DFT results

reaction Ru(hfac)2(CO)2* → Ru(hfac)2(CO)* + CO* on Ru(0001) precovered with 0.6 hfac per nm², 1.59 nm² cell, hfac: hexafluoroacetylacetonate; rev-vdW-DF2 (remark: this method missed its lab check on clean surfaces' barriers; an adsorbed state may be short-lived); activation barrier from the adsorbed reactant: 0.24 eV
elementary step cyclo[CH(SiI)CHCHCHCH]* → C5H5* + SiI* on HfSi(210) (Si termination, cell axes b < c < a); rev-vdW-DF2 (remark: this method missed its lab check; the saddle has no imaginary mode on a rigid slab); activation barrier from the adsorbed reactant: 0.48 eV
the reaction cyclo[CH(O)CHCHCHCH]* → cyclo[CCHCH(O)CHCH]* + H* on Rh(100); optB88-vdW//rev-vdW-DF2 (remark: the same calculation in rev-vdW-DF2 missed its lab check); activation barrier from the adsorbed reactant: 1.00 eV
SiHCl3* → SiCl3* + H* on Ni/Si-terminated NiSi(111) with 1.9 (EtCp) per nm² already adsorbed, 1.54 nm² cell; optB88-vdW//rev-vdW-DF2 (remark: the same calculation in rev-vdW-DF2 missed its lab check on clean surfaces' barriers; the saddle is mainly another motion than the bond's breaking); activation barrier from the adsorbed reactant: 0.36 eV